zinc-blende gallium arsenide (F-43m), defect pair of As-site Se and Ga-site Cu, in its lowest form at each charge
functional: DD-r²SCAN
lowest principal value of the elastic dipole (positive if it expands the crystal) (charge 0): -5.3 eV
middle principal value of the elastic dipole (positive if it expands the crystal) (charge 0): 0.5 eV
highest principal value of the elastic dipole (positive if it expands the crystal) (charge 0): 0.6 eV

trivalent Si center back-bonded to two N atoms and one O atom near the Si(001)/Si4O5N2 interface, 1.9 Å into the amorphous Si4O5N2 from interface 1, total charge +1, reaction: Si-H → bare Si + H on a nearby anion
functional: r2SCAN
remark: one path at one site in one model; not checked against measurements
energy of the final state relative to the neutral passivated site alone and a hole at the valence edge of Si: 2.86 eV

4H-SiC (P63mc), vanadium (V, which isn't a vacancy) on Si's site next to interstitial F, 4H polytype, charge +1, spin 1/2, on the quasi-cubic site of Si, about C1 symmetry, nucleus: V with 1 F at 1.85 Å, 4 C at 1.91 to 2.14 Å and 3 Si at 2.52 to 2.57 Å, part of the defect and with the most spin
functional: r²SCAN on HSE06 geometries
net spin on the atom (in its Voronoi cell): 0.903 electrons

Cl diffusion along the [1-210] symmetric tilt boundary with a (10-11) boundary plane in hcp Ru
functional: PBEsol
remark: the same calculation in r2SCAN missed its lab check
segregation energy from its most stable site in bulk Ru (negative if bound): -0.72 eV

initially clean m-WO3(001) after O → 2 F exchange at 2.8 O sites per nm², reaction O(surface) + F2(g) → 2 F(surface) + 1/2 O2(g), 1.08 nm² cell
functional: rev-vdW-DF2//r²SCAN+rVV10
remark: not checked against measurements
mean reaction energy (from zero up to this coverage): -3.70 eV

hydrolysis of the Si–O bond in the SiO2 cluster model Si(OH)3-OSi(OH)2F by H2O in aqueous solution, 3 further explicit waters, in pure water, associative path
functional: LC-ωPBE-D3(BJ)/SMD//B3LYP-D4
remark: this method missed its lab check
Gibbs energy barrier at 25 °C (largest rise from the reactants or any minimum reached first): 73.4 kJ/mol
log10 of the Eyring rate per bond in s⁻¹ (25 °C, in pure water): -0.1

a-In-Zn-O (cation ratio In:Zn = 2:1), O atom (bonded to 3 In and 1 Zn; 3.03 Å from the defect) at interstitial H (charge -1; as a hydroxyl; nearest metals In at 2.4 Å, In at 2.7 Å, In at 2.7 Å, In at 3.3 Å and In at 3.4 Å)
functional: r2SCAN
remark: not checked against measurements; a learned potential made the glass; it may ionize in a larger cell; metals trap two of the electrons, and in HSE06 such forms are almost never as stable as charge +1; without the cell's charged background, about 0.2 eV higher per unit of positive charge; with the core hole its sign may differ
initial-state O 1s binding-energy shift (relative to its element's mean in the defect-free film): 0.20 eV
initial-state O 1s binding-energy shift (relative to the same atom without the defect): 0.07 eV

unmodified RuO2 (110) surface, ordered monolayer of the amine C4H11N (R-NH2 → RNH2*, R = butyl)
functional: optB88-vdW on rev-vdW-DF2 geometries
remark: not checked against measurements; r2SCAN+rVV10's magnetism here may be an artefact; a small difference, which magnifies errors; at one density or more, without spin, though the layer may be magnetic
reaction energy per added molecule (on going from 2.55 to 3.40 per nm², negative if favourable): -1.6 eV
reaction energy per added molecule (on going from 3.40 to 5.10 per nm², negative if favourable): -0.9 eV

single Pt adatom at a square-microfacet (A-type) step on the Ag(111) surface
functional: transition-state theory on RPBE with r²SCAN+rVV10's prefactor
remark: the same calculation in r2SCAN+rVV10 missed its lab check on barriers; the adatom is metastable, as it's lower once it enters or rearranges the surface
rate per path of descending the step by a hop (25 °C): 0.023 s⁻¹
rate per path of descending the step by a hop (100 °C): 14 s⁻¹
rate per path of descending the step by a hop (250 °C): 20000 s⁻¹
rate per path of descending the step by a hop (400 °C): 1.2e+06 s⁻¹

monoclinic hafnium oxide, defect pair of Hf-site W and O-site C, charge +2, on the O site with 3 Hf at 2.04 to 2.14 Å, atom: O with 1 C at 1.48 Å, 1 W at 2.14 Å and 2 Hf at 2.23 to 2.24 Å, 1.5 Å from the defect
functional: PBEsol ΔSCF on r²SCAN geometries
remark: such values missed their lab check
core-level O 1s binding-energy shift (relative to the same site in the perfect crystal): 2.56 eV
core-level O 1s binding-energy shift (relative to the mean over O's sites in the perfect crystal): 2.32 eV

amorphous In-Ga-Zn oxide (In:Ga:Zn = 5:1:6), O atom (bonded to 2 In and 1 Zn; to 3 In and 1 Zn without the defect; 3.10 Å from the defect) at an O vacancy with one H 2.0 Å away (charge -1; as H on metal; the missing O was bonded to 1 In, 1 Ga and 1 Zn; the metals nearest to the vacant site are Zn at 1.6 Å, Ga at 1.7 Å, In at 2.3 Å, Zn at 3.4 Å and In at 3.4 Å)
functional: r2SCAN
remark: such values missed their lab check; a learned potential made the glass; it may ionize in a larger cell; metals trap two of the electrons, and in HSE06 such forms are almost never as stable as charge +1
quadrupole coupling C_Q of ¹⁷O: 4.06 MHz
field-gradient asymmetry η: 0.27

6-atom cobalt cluster adsorbed on the α-cristobalite SiO2(101) surface bearing 2.4 trimethylsiloxy and 2.4 OH groups per nm², unreacted with the surface
functional: HSE06+D3(BJ)//r²SCAN+rVV10
remark: the same calculation in r2SCAN+rVV10 missed its lab check; may include a change of the surface itself; an atom lies within the surface; a lower flat form between the capping groups may have been missed; rests on an intact structure that is metastable against reacting with the surface; the program warned about an electronic state; the flat form may be barely stable, or a saddle; the flat form isn't level
energy of the heaped or upright form less the flat-lying form: -1.99 eV

gaseous PtBr(CO)2, name: bromodicarbonylplatinum
functional: G0W0@ωB97X-D3(BJ)//ωB97X-D3(BJ)
remark: not checked against measurements
binding energy of occupied level 13 (counted from the highest, with levels of like energy grouped): 17.4 eV
binding energy of occupied level 14 (counted from the highest, with levels of like energy grouped): 17.7 eV
binding energy of occupied level 15 (counted from the highest, with levels of like energy grouped): 20.2 eV
binding energy of occupied level 16 (counted from the highest, with levels of like energy grouped): 20.4 eV
binding energy of occupied level 17 (counted from the highest, with levels of like energy grouped): 23.2 eV
binding energy of occupied level 18 (counted from the highest, with levels of like energy grouped): 36.2 eV

a-In-Ga-O (cation ratio In:Ga = 1:2), O atom (neighbours Ga at 1.98 Å (which has 5 O), In at 2.13 Å (5 O), Ga at 2.14 Å (6 O), In at 2.22 Å (6 O)), defect-free, quenched sample 2, 1 eV broadening, energy scale calibrated to ZnO's measured peak
functional: r²SCAN with a full core hole
remark: not checked against measurements; a learned potential made the glass
peak cross-section of the O K-edge absorption (1st of 2 peaks): 0.90 Mb
peak cross-section of the O K-edge absorption (2nd of 2 peaks): 0.99 Mb

isolated Sr atom on defective free-standing ML 1T-HfSe2 (one V_Se, upper Se sublayer)
functional: rev-vdW-DF2 on r²SCAN+rVV10 geometries
remark: not checked against measurements; may not be converged; assumes that the spin changes freely
barrier to pass through the sheet from where it lands (from above): 2.95 eV
barrier to pass through the sheet from where it lands (from below): 2.68 eV

SiH2(NEt2)2 adsorbed on fluorinated β-Ga2O3(010), with 2.9 terminal F and 8.7 bridging F per nm², coverage 0.49 per nm², intact
functional: r²SCAN+rVV10
remark: not checked against measurements; the surface is metastable, as it has a lower form
adsorption energy (negative if bound): -2.37 eV